Computed values

α-cristobalite SiO2(101) with 4.9 Q³ silanols/nm², C atom (in C13H17HfO4; bonded to O and 3 C) of the adsorbed product of the step O-Hf(MeCp)2(OMe)* + O3 → O-Hf(MeCp)(OMe)(MeCpO3)* (earlier: Hf(MeCp)2Me(OMe) binds at O-H and loses Me as CH4), at a coverage of 0.61/nm² | r2SCAN on r2SCAN+rVV10 geometries (remark: the product may have lower forms) | ground-state Bader charge of C 0.41 e | final-state Bader charge of C, including the core-hole charge -0.59 e | Bader electrons gained by the adsorbate upon core-hole creation (overestimates the charge transfer) 0.08
Ir(111) (clean surface), C atom (in C6H18HfN3; bonded to 3 H and N; C-N 1.47 Å; one of 5 alike) of the adsorbed product of the step Hf(NMe2)4 → Hf(NMe2)3* + NMe2*, at a coverage of 0.98/nm² | r2SCAN on r2SCAN+rVV10 geometries (remark: the product may have lower forms) | ground-state Bader charge of C 0.27 e | final-state Bader charge of C, including the core-hole charge -0.81 e | Bader electrons gained by the adsorbate upon core-hole creation (overestimates the charge transfer) 0.59 | range of initial-state C 1s core-level shifts among like atoms (max − min) 0.15 eV
Ru(0001)-(2×2) with 0.25 ML of O in hcp sites, C atom (bonded to 3 H and C; one of 3 alike) of intact adsorbed tBuNH2, at a coverage of 0.99/nm² | r2SCAN on r2SCAN+rVV10 geometries | ground-state Bader charge of C -0.03 e | range of initial-state C 1s core-level shifts among like atoms (max − min) 0.27 eV
hydroxylated monoclinic HfO2 (-111) facet with 2.3 terminal OH and 2.3 μ-OH groups per nm², C atom (bonded to 2 H and 2 C; one of 2 alike) of intact adsorbed BuSH, at a coverage of 0.76/nm² | r2SCAN on r2SCAN+rVV10 geometries | ground-state Bader charge of C 0.06 e | final-state Bader charge of C, including the core-hole charge -1.04 e | Bader electrons gained by the adsorbate upon core-hole creation (overestimates the charge transfer) 0.09
clean CoSi2(111) surface with Si–Co–Si trilayer termination, C atom (in C2H5Al; bonded to 3 H and C) of reacted AlEt3 (split into C2H5Al (on Co and Si) and 2 × C2H5 (on Si)), at a coverage of 0.91/nm² | r2SCAN on r2SCAN+rVV10 geometries (remark: other products may be lower) | ground-state Bader charge of C 0.00 e | final-state Bader charge of C, including the core-hole charge -1.11 e | Bader electrons gained by the adsorbate upon core-hole creation (overestimates the charge transfer) 0.44
clean α-Al2O3(0001) slab, C atom (bonded to 3 H and C; one of 2 alike) of intact adsorbed AlMe2(OiPr), at a coverage of 0.73/nm² | r2SCAN on r2SCAN+rVV10 geometries (remark: at best metastable, as a reacted form is lower) | ground-state Bader charge of C -0.02 e | final-state Bader charge of C, including the core-hole charge -1.11 e | Bader electrons gained by the adsorbate upon core-hole creation (overestimates the charge transfer) 0.09 | range of initial-state C 1s core-level shifts among like atoms (max − min) 0.23 eV
Mo(110)-(2×1)-O (θ = 1/2, 3-fold hollow sites), C atom (bonded to 3 H and C; C-C 1.52 Å; one of 2 alike) of intact adsorbed GaEt3, at a coverage of 0.89/nm² | r2SCAN on r2SCAN+rVV10 geometries (remark: at best metastable, as a reacted form is lower) | ground-state Bader charge of C 0.01 e | final-state Bader charge of C, including the core-hole charge -1.08 e | Bader electrons gained by the adsorbate upon core-hole creation (overestimates the charge transfer) 0.33 | range of initial-state C 1s core-level shifts among like atoms (max − min) 0.10 eV
W(110) (clean surface), C atom (in C3H7Si; bonded to 2 H, C and Si) of reacted Si(nPr)Cl3 (split into C3H7Si (on W) and 3 × Cl (on W)), at a coverage of 0.88/nm² | r2SCAN on r2SCAN+rVV10 geometries (remark: other products may be lower) | ground-state Bader charge of C -0.70 e | final-state Bader charge of C, including the core-hole charge -1.34 e | Bader electrons gained by the adsorbate upon core-hole creation (overestimates the charge transfer) 0.84
TiN(111), with a full layer of O in the places of the next N, and H on one O in three, C atom (in C8H27MoN4; bonded to 3 H and N; one of 8 alike) of reacted Mo(NMe2)4 (turned into C8H27MoN4 (with H3 from the slab, on O)), coverage 1.08 per nm² | r2SCAN on r2SCAN+rVV10 geometries (remark: an idealized termination; other products may be lower) | ground-state Bader charge of C 0.30 e | range of initial-state C 1s core-level shifts among like atoms (max − min) 0.47 eV
gaseous dicobalt hexacarbonyl tert-butylacetylene (CCTBA), C atom (bonded to 2 C and 2 Co), isolated, in vacuum | r2SCAN on r2SCAN+rVV10 geometries | ground-state Bader charge of C -0.23 e | final-state Bader charge of C, including the core-hole charge -1.18 e
pristine am-InGaZnO4 surface, C atom (bonded to 2 H, C and Zn, and to Zn of the surface) of intact adsorbed ZnEt2, at a coverage of 0.86/nm² | r2SCAN on r2SCAN+rVV10 geometries (remark: one small patch, and a learned potential made the glass; at best metastable, as a reacted form is lower) | ground-state Bader charge of C -0.46 e | final-state Bader charge of C, including the core-hole charge -1.21 e | Bader electrons gained by the adsorbate upon core-hole creation (overestimates the charge transfer) 0.29
clean RuAl(110) slab, C atom (bonded to 3 H and N; one of 4 alike) of intact adsorbed SiMe2(NMe2)2, at a coverage of 1.00/nm² | r2SCAN on r2SCAN+rVV10 geometries (remark: the hole is probably overscreened in this small cell) | final-state Bader charge of C, including the core-hole charge -0.81 e | Bader electrons gained by the adsorbate upon core-hole creation (overestimates the charge transfer) 0.43
Si(100)-(2×1):Cl with Cl–Si–Si–Cl dimers, C atom (in C4H10AlO; bonded to 3 H and Al) of reacted AlMe2(OiPr) (split into C4H10AlClO (with Cl from the slab, with no bond to the surface) and CH3 (on Si)), at a coverage of 0.85/nm² | r2SCAN on r2SCAN+rVV10 geometries (remark: other products may be lower) | ground-state Bader charge of C -0.73 e | final-state Bader charge of C, including the core-hole charge -1.40 e | Bader electrons gained by the adsorbate upon core-hole creation (overestimates the charge transfer) 0.14
Rh(111) (clean surface), C atom (bonded to H, C and 2 Co) of intact adsorbed dicobalt hexacarbonyl tert-butylacetylene, at a coverage of 1.01/nm² | r2SCAN on r2SCAN+rVV10 geometries (remark: at best metastable, as a reacted form is lower) | ground-state Bader charge of C -0.33 e | final-state Bader charge of C, including the core-hole charge -1.24 e | Bader electrons gained by the adsorbate upon core-hole creation (overestimates the charge transfer) 0.95
4H-SiC, F-vacancy pair (F_C–V_Si), 4H polytype, charge -1, on the Si site with 4 C at 1.88 to 1.89 Å and the C site with 4 Si at 1.88 to 1.90 Å, atom: C with 3 Si at 1.77 to 1.79 Å, 2.0 Å from the defect | r2SCAN | ground-state Bader charge of C -2.64 e | C Bader charge variation ΔQ with respect to the perfect lattice 0.09 e